DFT results

* BiSbTe$_{3}$ (space group P2$_{1}$/m, No. 11), atomically thin sheet, 2-layer: LDA (remark: doubtful: the k-points may have missed a band edge, or a crossing of bands) ionisation energy 5.22 eV
* (11$\bar{2}$0)-oriented CoAs$_{2}$O$_{6}$ surface (space group P$\bar{3}$1m, No. 162), 7.2 Å thin film: PBEsol (remark: not the ground state) ionisation energy 6.13 eV
* In$_{2}$Po$_{5}$ (space group C2/m, No. 12), atomically thin sheet, 2-layer: r²SCAN+D3(BJ) ionisation energy 4.74 eV
* Rb$_{2}$YScS$_{4}$, thin (11$\bar{2}$0)-oriented layer, ~8 Å thick, outermost Rb replaced by K: LDA ionisation energy 4.88 eV
* (11$\bar{2}$0)-oriented Rb$_{2}$NaRhCl$_{6}$ surface (space group P$\bar{3}$m1, No. 164), 10.4 Å thin film: LDA ionisation energy 5.84 eV
* Hf$_{4}$ZrSe$_{10}$ (space group C2/m, No. 12), atomically thin sheet, layer number N = 1: r²SCAN+D3(BJ) ionisation energy 5.91 eV
* YFBr$_{2}$, V$_{Y}^{0}$ in a sheet, periodic cell with 36 atoms: AM05 ionisation energy 6.39 eV
* (110)-oriented MgHgTe$_{2}$ surface (space group I$\bar{4}$2d, No. 122), 9.1 Å thin film: HSE06 ionisation energy 5.86 eV
* LaTaN2O (space group Pmc21), (110) surface, 9.9 Å film: vdW-DF3-opt2 ionisation energy 5.77 eV
* Sr2YSbO6 (space group R-3), (11-20) surface, 5.9 Å film: HSE06 ionisation energy 6.25 eV
* Mg$_{2}$Ga$_{2}$S$_{2}$Se$_{3}$ (space group P$\bar{3}$m1, No. 164), atomically thin sheet, 2-layer: r²SCAN+D3(BJ) ionisation energy 5.12 eV
* (001)-oriented SrLa$_{2}$SnO$_{6}$ surface (space group P2$_{1}$/c, No. 14), 12.0 Å thin film: LDA ionisation energy 5.36 eV